With RPBE//rev-vdW-DF2, we obtain for scission of surface-bound Ru(C2H5)(CO) into surface-bound Ru(C2H5) and CO on Ru(10-15) (remark: this method puts whole depositions too far uphill) a reaction energy (each species adsorbed separately) of 0.05 eV.

Calculations on an isolated pair of neutral Li and Cl atoms (lowest electronic state found, head-on collision, by centre-of-mass energy) with scalar-relativistic MP2 (remark: not checked against measurements) yield a distance of closest approach (at 1 eV) of 1.345 Å, a distance of closest approach (at 3 eV) of 1.282 Å, a distance of closest approach (at 10 eV) of 1.132 Å, a distance of closest approach (at 30 eV) of 0.894 Å, a distance of closest approach (at 100 eV) of 0.594 Å and a distance of closest approach (at 300 eV) of 0.4033 Å.

Calculations on tetrakis(dimethylamido)hafnium adsorbed on a full inhibitor layer of butanethiol (bound by BuSH → C4H9S* + ½ H2; 5.6 per nm²) on clean TiN (100) facet (1.78 nm² surface unit cell) with r2SCAN+rVV10 (remark: its electronic state is in doubt; the reference layer relaxed to a lower form) yield a shortest distance from the molecule's H to an inhibitor's H of 2.23 Å, a height of the precursor's Hf above the undisturbed layer's top heavy atom of 4.1 Å and a net Bader charge of the adsorbed molecule of 0.01 e.

With r2SCAN+rVV10//rev-vdW-DF2, we obtain for CH3NH2 adsorbed on Si-terminated ZrSi2(021) (axes c < a < b) (remark: the same calculation in rev-vdW-DF2 missed its lab check on binding energies) a harmonic free energy of adsorption at 10 Pa (200 °C) of 0.14 eV, a harmonic free energy of adsorption at 10 Pa (300 °C) of 0.39 eV and a harmonic free energy of adsorption at 10 Pa (400 °C) of 0.63 eV.

Calculations on an O atom (bonded to 1 In, 2 Ga and 1 Zn at 1.93 to 2.16 Å) in a-InGaZnO (In:Ga:Zn = 1:3:2) (undefected host, quenched structure no. 7) with r2SCAN with semicore states (remark: such values missed their lab check; a learned potential made the glass) yield a quadrupole coupling C_Q of ¹⁷O of -2.12 MHz.

Calculations on MoOCl4 adsorbed on a full inhibitor layer of butylphosphonic acid (bound by BuPO3H2 → PC4H10O3* + ½ H2; 5.4 per nm²), less one molecule per cell, on bare W(110) (1.48 nm² cell) with optB88-vdW//r2SCAN+rVV10 (remark: not checked against measurements; the adsorbed precursor is ionized, so this holds only at about one per cell; the reference layer relaxed to a lower form) yield a molecular adsorption energy (negative if bound) of -2.74 eV.

Calculations on a 2-atom Ni cluster on bare tetragonal W2N(001), of the β-Mo2N type with PBEsol (remark: the surface is metastable, as it has a lower form; the same calculation in r2SCAN+rVV10 missed its lab check; reactions weren't searched for, so a lower one may exist) yield an energy of a form that breaks surface bonds, relative to the lowest intact form of -1.37 eV.

Calculations on a surface Al atom (bonded to 6 Ni and 4 Al, and to O of the adsorbate; level with the adsorbate-free surface's top heavy atom) beside intact adsorbed hexafluoroacetylacetone (enol) on clean (110)-oriented NiAl surface (coverage 1.08 × 10¹⁴ cm⁻²) with PBEsol ΔSCF on r2SCAN+rVV10 geometries (remark: its lab check passed, but had no case like this) yield a core-level Al 2p3/2 binding-energy shift (relative to the substrate's own line) of 0.39 eV.

Calculations on the reaction P=O + HF → P(F)-OH of one molecule with one P=O bond in phosphosilicate glass with one P to eight Si (modelled as Si32P4O74) (at one 1.46 Å bond picked as typical, with the attacked P bonded to 4 O, and the double bond's O to 1 P) with rev-vdW-DF2 on r2SCAN+rVV10 geometries (remark: not checked against measurements; the glass is a bond-switching model) yield an energy of the molecule beside the bond before it reacts (relative to the free gas and the empty glass) of -0.48 eV.

Calculations on an O atom (bonded to 2 In and 1 Ga; 3.28 Å from the defect) at an O vacancy (charge +2; the missing O was bonded to 2 In, 1 Ga and 1 Zn; nearest metals Zn at 2.1 Å, In at 2.5 Å, In at 2.5 Å, Ga at 2.7 Å and In at 3.5 Å) in a-InGaZnO (In:Ga:Zn = 3:1:1) with LAK on r2SCAN geometries (remark: such values missed their lab check; a learned potential made the glass; includes a lasting rearrangement of the glass) yield a quadrupole coupling C_Q of ¹⁷O of 2.69 MHz.

Calculations on SrTiO3 in the perovskite structure with 6 Y and 6 Al substituting for Sr and Ti, respectively, per 8 f.u. (single SQS, zero stress, space group Pm, pseudocubic axes a ≤ b ≤ c) with LDA (remark: the same calculation in r2SCAN+rVV10 missed its lab check; omits the quantum motion that keeps real SrTiO3 non-polar) yield a soft-mode frequency along a of 200 cm-1, a soft-mode frequency along b of 220 cm-1, a soft-mode frequency along c of 223 cm-1, a soft-mode share of the ionic permittivity along a of 0.18, a soft-mode share of the ionic permittivity along b of 0.10 and a soft-mode share of the ionic permittivity along c of 0.15.

With rev-vdW-DF2, we obtain for the elementary step CH3C(O)CHCCHCH* + * → CH3C(O)CHCCHC* + H* on Ir(111) (remark: not checked against measurements) a reaction energy (each species adsorbed separately) of 0.04 eV.

Calculations on Cl-for-Co substitution at the B20 CoSi(001)//O-terminated α-quartz SiO2(0001) coincidence interface (Γ = 1/1.54 atoms/nm², 8:7 interface supercell, twisted by 0°, SiO2 lattice strained 2.9% and 1.8%) with PBEsol (remark: the same calculation in r2SCAN missed its lab check; an idealized interface, with no sites tried inside the SiO2; the partner has distorted; the host has moments that may be an artifact; the interface was relaxed in a higher electronic state; the fracture surfaces are metastable; the conductor would break within itself first; the bare oxygen-rich face may have a lower form) yield a Rice-Wang change in the work of separation per solute atom (negative if embrittling) (solute on the CoSi fracture surface) of -0.99 eV.

With DD-PBE0, we obtain for O-site Cl in amorphous In-Zn mixed oxide ([In]:[Zn] = 1:2) (at an O site with original bond lengths of 1.87 and 1.89 Å (Zn–O) and 2.13 Å (In–O), E_F at the CBM, relative to ½Cl2 and ½O2) (remark: a learned potential made the glass; not checked against measurements; one site in one model) a formation energy (charge +1) of 0.95 eV.

With LC-ωPBE-D3(BJ)/SMD//B3LYP-D4, we obtain for the conversion of Al(OH)2(OAl(OH)2(H2O))(H2O) into Al(OH)2(NH2)(H2O) and Al(OH)3(H2O) by reaction with NH3 in water (undissociated species, c = 1 mol/L, pure H2O as implicit solvent only) (remark: checked against only a few measurements) a Gibbs energy of reaction at 25 °C of 10.1 kJ/mol.

With transition-state theory on optB88-vdW//r2SCAN+rVV10, we obtain for the reaction Hf(OiPr)4 → C12H27HfO4* + H* (by C-H scission; Hf(OiPr)4 = tetraisopropoxohafnium) at a full inhibitor layer of butanethiol (bound by BuSH → C4H9S* + ½ H2; 6.1 per nm²) on clean Cu(111) surface (10 Pa gas pressure, 1.48 nm² cell) (remark: not checked against measurements; a surface atom is drawn up, over an unknown barrier; from a constrained structure, not a true saddle; the final products' energy is unknown; with estimated vibrations) a log10 of the net rate per site in s⁻¹, ignoring competing reactions (150 °C) of -32.8, a log10 of the net rate per site in s⁻¹, ignoring competing reactions (250 °C) of -27.3 and a log10 of the net rate per site in s⁻¹, ignoring competing reactions (350 °C) of -23.6.

Calculations on O substituting for N in a stack of amorphous ZrO2 sandwiched between TiN(001) electrodes, with 5.2 nm⁻² of excess O (electrode termination layer at interface 1, number of Ti neighbours = 5, sheet density 8.6×10¹³/cm²) with HSE06 (remark: one site in one model) yield a Bader charge of the O atom of -1.38 e.

Calculations on an isolated system of one neutral zirconium atom and one neutral lutetium atom (lowest state found, repulsive part of V(R), classical collision of moving Zr with stationary Lu, lab-frame projectile energy) with scalar-relativistic r2SCAN (remark: not checked against measurements) yield a nuclear stopping cross section (at 152 eV) of 332 eV Å², a nuclear stopping cross section (at 456 eV) of 651 eV Å², a nuclear stopping cross section (at 1521 eV) of 1250 eV Å² and a nuclear stopping cross section (at 4564 eV) of 2100 eV Å².

With PBE0-D3(BJ)/SMD//B3LYP-D4 with 12 explicit outer waters, we obtain for the aqueous half-reaction [Sn(H2O)6]⁴⁺ + 2 e⁻ ⇌ [Sn(H2O)5]²⁺ + H2O (remark: the method's mean absolute error on like measurements is 0.19 V) a standard reduction potential vs SHE of 0.57 V.

Calculations on gaseous Sn(OEt)2 with ωB97M-V//PBE0-D3(BJ) yield a ground-state spin multiplicity of 1.

With r2SCAN, we obtain for the coherent twin boundary with (111) as the twin plane in tetragonal titanium aluminide (TiAl) (space group P4/mmm) (remark: rough) an expansion normal to the fault of -0.01 Å.

Calculations on the gas-phase electron-impact dissociative ionization e + BF(NH2) → BF⁺ + NH2 + 2e with CCSD(T)//ωB97X-D3(BJ) (remark: not checked against measurements) yield a thermochemical threshold energy at 0 K of 14.33 eV.

Calculations on an Y_{Ge} center in rutile germania (space group P4_2/mnm) (defects of charge -1 at 1×10²⁰ cm⁻³, no scattering by free electrons or holes, mean over crystal directions) with PBEsol (partly with r2SCAN force constants) + T-matrix and Boltzmann transport (remark: the same calculation in r2SCAN missed its lab check on dopants that give free carriers; the defect's scattering is probably a little low; rough, as an atom is too loosely held to be harmonic) yield a reduction of the lattice thermal conductivity at 300 K of 22 % and an added thermal resistivity at 300 K of 6.4 m K/kW.

With r2SCAN+rVV10, we obtain for one Cr atom on a free-standing octahedral (1T) PtSe2 monolayer missing one Se atom from its upper face (relaxed adsorption configuration, approached from below) (remark: the spin state depends on the k-mesh) a Hirshfeld moment of Cr of 4.42 μB and a net spin moment of 6 μB.